Simulation summary

Crystal, Space group, Case, Method, Result
double perovskite La2FeCrO6, "R-3, no. 148", -, r2SCAN+U, volume 12.0 Å³/atom
Mn2BiAs, "P-6m2, no. 187", -, r²SCAN, calculated band gap 0.00 eV
ScTi2ZnAl6, "Cmmm, no. 65", -, r²SCAN, net moment 0.00 μB/atom
AgCrSe2, R3m, transition: Curie, PBE force theorem, Curie-Weiss temperature by the force theorem 224 K; magnon bandwidth by the force theorem 62 meV; spin-wave stiffness by the force theorem 62 meV Å²
(100) Na2CuP surface, "Cmcm, no. 63", -, r²SCAN, ionization energy 2.35 eV
BiCu2TeBr3, "P3m1, no. 156", -, HSEsol, calculated least direct gap 0.86 eV; calculated band gap with spin-orbit coupling 0.07 eV; density 6.02 g/cm³; energy above competing phases 50 meV/atom
vacancy-ordered double perovskite Cs2HfBr6, Fm-3m, -, HSE06, calculated band gap 4.38 eV
BaLaAgS3, "Cmcm, no. 63", -, r2SCAN+rVV10, net moment 0.00 μB/atom
LiAsO3, "Fddd, no. 70", -, HSE06, calculated least direct gap 5.38 eV
Mo3SI4, "C2/m, no. 12", -, r²SCAN, net moment 0.00 μB/atom
CuBeBSe3, "C2221, no. 20", -, HSE06, calculated least direct gap 2.84 eV; density 5.22 g/cm³; energy above competing phases 20 meV/atom
B20 PtAl, "P213, no. 198", -, r2SCAN+rVV10, net moment 0.00 μB/atom
KFeF3, I4/mcm, -, r2SCAN+U, density 3.60 g/cm³; energy above competing phases -25 meV/atom
Ag4BeF4, "F-43m, no. 216", -, HSE06, calculated least direct gap 3.07 eV; density 5.06 g/cm³
Ba2ZnBr4F2, P-4m2, -, r²SCAN, density 4.74 g/cm³; energy above competing phases 54 meV/atom; cohesive energy 3.99 eV/atom
LaY3P4, R-3m, -, r2SCAN+rVV10, energy above competing phases 16 meV/atom; cohesive energy 5.78 eV/atom; states at Fermi level 0.08 per eV per atom
NaBiTi2O6, "I4mm, no. 107", -, r²SCAN, energy of formation -2.65 eV/atom
CsScCl3, "P63/mmc, no. 194", -, r²SCAN, volume 28.4 Å³/atom
bowieite (Rh2S3), -, -, r²SCAN, net moment 0.00 μB/atom
NaSrAs, "P63/mmc, no. 194", -, HSEsol, calculated least direct gap 1.34 eV; density 3.94 g/cm³; energy above competing phases 81 meV/atom
Ba2Si5Se12, "P1, no. 1", -, r2SCAN+rVV10, energy of formation -0.90 eV/atom
RbLiCu2S3, "Ama2, no. 40", -, r²SCAN, energy of formation -0.79 eV/atom
Cs2Pt3Se4, Fmmm, -, PBE, volume 31.4 Å³/atom
Fe6NiZnC, "I-4m2, no. 119", -, r²SCAN, largest atomic moment 2.63 μB; magnetisation 1.87 T; size of the spin polarisation at Fermi level 67 %; lead of parallel spins over the best other order 105 meV per magnetic atom